According to HSE06, a F–H defect pair (F_O–Hᵢ) in hafnium silicate (I4₁/amd, tetragonal) (charge +1, spin 1/2, about C1 symmetry, nucleus: Si with 3 O at 1.60 to 1.61 Å and 1 F at 1.70 Å, 1.98 Å from the atom with the most spin) (remark: this charge is never the stable one) has a net spin within the atom's Voronoi cell of 0.013 electrons, an integrated s spin density inside the atomic PAW sphere of -0.002 electrons, an atomic p spin population ρp (PAW sphere) of 0.002 electrons and a d-projected spin magnetization within the atom's PAW sphere of 0.008 electrons.

At the r2SCAN on HSE06 geometries level, Zn on C's site in C (Fd-3m) (charge -1, spin 1/2, about C3v symmetry, nucleus: C with 4 C at 1.49 to 1.56 Å, 1.49 Å from the atom with the most spin, mean of 3 alike) shows a net spin within the atom's Voronoi cell of 0.000 electrons.

According to HSE06, a Cl–F defect pair (Cl_C–Fᵢ) in 4H-silicon carbide (P6₃mc, hexagonal) (4H polytype, charge -1, spin 1/2, on the hexagonal site of C, about C1 symmetry, nucleus: Si with 4 C at 1.85 to 1.88 Å, 2.65 Å from the atom with the most spin) has a net spin within the atom's Voronoi cell of 0.051 electrons, an integrated s spin density inside the atomic PAW sphere of 0.005 electrons, an atomic p spin population ρp (PAW sphere) of 0.002 electrons and a d-projected spin magnetization within the atom's PAW sphere of 0.012 electrons.

According to DD-PBE0 on HSE06 geometries, S on O's site next to a vacancy of O in monoclinic HfO2 (P21/c) (charge -1, spin 1/2, on the O site with 3 Hf at a mean 2.08 Å and the O site with 3 Hf at a mean 2.08 Å, about C1 symmetry, nucleus: Hf with 7 O at 2.05 to 2.24 Å, 3.38 Å from the atom with the most spin) (remark: this charge is never the stable one) has a net spin within the atom's Voronoi cell of 0.016 electrons.

According to r2SCAN on HSE06 geometries, an As–Sn defect pair (As_Si–Sn_Si) in alpha-quartz silica (P3₂21, trigonal) (charge 0, spin 1/2, about C1 symmetry, nucleus: Sn with 4 O at 1.90 to 1.93 Å, part of the defect, 3.25 Å from the atom with the most spin) (remark: this charge is never the stable one) has a net spin within the atom's Voronoi cell of 0.001 electrons.

At the DD-PBE0 on HSE06 geometries level, a Hf–N defect pair (Hf_Al–Nᵢ) in aluminum nitride (charge +1, spin 1/2, about C1 symmetry, nucleus: Hf with 6 N at 2.02 to 2.68 Å, part of the defect, 2.05 Å from the atom with the most spin) shows a net spin within the atom's Voronoi cell of -0.010 electrons.

At the HSE06 level, a Cl–Hf defect pair (Cl_O–Hf_Zr) in monoclinic zirconia (charge 0, spin 1/2, on the O site with 3 Zr at a mean 2.09 Å, about C1 symmetry, nucleus: Zr with 7 O at 2.03 to 2.32 Å, 4.02 Å from the atom with the most spin) shows a net spin within the atom's Voronoi cell of 0.023 electrons, an integrated s spin density inside the atomic PAW sphere of 0.001 electrons and a d-projected spin magnetization within the atom's PAW sphere of 0.018 electrons.

According to DD-PBE0 on HSE06 geometries, a Ni substitutional on B (Ni_B) in c-boron nitride (charge +1, spin 1, about Cs symmetry, nucleus: Ni with 4 N at 1.77 Å, part of the defect and with the most spin) has a net spin within the atom's Voronoi cell of 1.317 electrons.

At the r2SCAN on HSE06 geometries level, an Al–C defect pair (Al_Zr–C_O) in ordered Hf₀.₅Zr₀.₅O₂ (Pc, monoclinic) (polar orthorhombic phase, Hf and Zr in alternate (001) planes, charge 0, spin 1/2, on the O site with 1 Hf and 2 Zr at a mean 2.11 Å, about C1 symmetry, nucleus: Hf with 7 O at 2.03 to 2.84 Å and 1 C at 2.31 Å, 2.31 Å from the atom with the most spin) shows a net spin within the atom's Voronoi cell of -0.004 electrons.

At the DD-PBE0 on HSE06 geometries level, In on the P site (In_P) in indium phosphide (charge +1, spin 3/2, about Td symmetry, nucleus: In with 4 In at 2.84 to 2.85 Å, part of the defect and with the most spin) shows a net spin within the atom's Voronoi cell of 0.874 electrons.

According to DD-PBE0 on HSE06 geometries, a Si–vacancy defect pair (Si_Ga–V_P) in gallium phosphide (charge +1, spin 1/2, about Cs symmetry, nucleus: Ga with 4 P at 2.36 to 2.37 Å, 7.66 Å from the atom with the most spin, mean of 2 alike) (remark: this charge is never the stable one) has a net spin within the atom's Voronoi cell of 0.010 electrons.

At the PBEsol on HSE06 geometries level, an Au–Sn defect pair (Au_Si–Sn_Si) in silicon (charge +1, spin 1, about C3v symmetry, nucleus: Si with 4 Si at 2.34 to 2.36 Å, 3.91 Å from the atom with the most spin, mean of 6 alike) (remark: the ground state is unsure) shows a net spin within the atom's Voronoi cell of 0.037 electrons.

According to HSE06, a Ru substitutional on Sn (Ru_Sn) in rutile tin dioxide (charge 0, spin 1, about D2h symmetry, nucleus: Sn with 6 O at 2.06 to 2.07 Å, 3.7 Å from the atom with the most spin, mean of 4 alike) has a net spin within the atom's Voronoi cell of 0.000 electrons, an integrated s spin density inside the atomic PAW sphere of -0.001 electrons and an atomic p spin population ρp (PAW sphere) of -0.001 electrons.

At the HSE06 level, a substitutional Hg impurity (Hg_Ge) in germanium (at the measured lattice, charge -1, spin 1/2, about Cs symmetry, nucleus: Ge with 3 Ge at 2.42 to 2.43 Å and 1 Hg at 2.50 Å, 4.13 Å from the atom with the most spin) (remark: probably depends on the cell's size; sensitive to the k-mesh) shows a net spin within the atom's Voronoi cell of 0.004 electrons, an integrated s spin density inside the atomic PAW sphere of -0.001 electrons and a d-projected spin magnetization within the atom's PAW sphere of 0.002 electrons.

According to r2SCAN on HSE06 geometries, a F–F defect pair (F_O–F_O) in cubic yttrium oxide (charge -1, spin 1/2, about C1 symmetry, nucleus: Y with 6 O at 2.25 to 2.37 Å, 3.67 Å from the atom with the most spin) has a net spin within the atom's Voronoi cell of 0.124 electrons.

At the PBEsol on HSE06 geometries level, a Co substitutional on Si (Co_Si) in sinoite (disilicon dinitride oxide) (charge +1, spin 3, about C1 symmetry, nucleus: Co with 1 O at 1.74 Å and 3 N at 1.80 to 1.91 Å, part of the defect and with the most spin) (remark: not a gapped ground state in this method) shows a net spin within the atom's Voronoi cell of 2.941 electrons.

At the DD-PBE0 on HSE06 geometries level, a Si–Y defect pair (Si_Ge–Y_Ge) in α-quartz germanium dioxide (charge 0, spin 1/2, about C1 symmetry, nucleus: Y with 6 O at 2.04 to 3.06 Å, part of the defect, 2.48 Å from the atom with the most spin) (remark: a lower, rearranged state exists) shows a net spin within the atom's Voronoi cell of -0.006 electrons.

According to r2SCAN on HSE06 geometries, Tc on Ti's site in tetragonal SrTiO3 (I4/mcm) (charge +2, spin 1/2, about C1 symmetry, nucleus: Tc with 6 O at 1.82 to 1.98 Å, part of the defect and with the most spin) (remark: some of the distortion may be the host's own) has a net spin within the atom's Voronoi cell of 0.681 electrons.

At the PBEsol on HSE06 geometries level, a Si–vacancy defect pair (Si_As–V_As) in gallium arsenide (charge +1, spin 1/2, about Cs symmetry, nucleus: Ga with 4 As at 2.45 to 2.48 Å, 4.03 Å from the atom with the most spin) (remark: this charge is never the stable one) shows a net spin within the atom's Voronoi cell of 0.016 electrons.

According to HSE06, a Fe–Zr defect pair (Fe_Ga–Zr_Ga) in monoclinic gallium oxide (charge +1, spin 5/2, on the Ga site with 6 O at a mean 2.00 Å and the Ga site with 6 O at a mean 2.00 Å, about C1 symmetry, nucleus: Fe with 6 O at 1.92 to 2.18 Å, part of the defect and with the most spin) has a net spin within the atom's Voronoi cell of 4.304 electrons, an integrated s spin density inside the atomic PAW sphere of 0.012 electrons, an atomic p spin population ρp (PAW sphere) of 0.021 electrons and a d-projected spin magnetization within the atom's PAW sphere of 4.233 electrons.

According to r2SCAN on HSE06 geometries, a Sn–F defect pair (Sn_Ga–Fᵢ) in gallium nitride (charge +1, spin 1/2, about C1 symmetry, nucleus: Sn with 4 N at 2.05 to 2.07 Å and 1 F at 2.23 Å, part of the defect, 4.08 Å from the atom with the most spin) has a net spin within the atom's Voronoi cell of 0.000 electrons.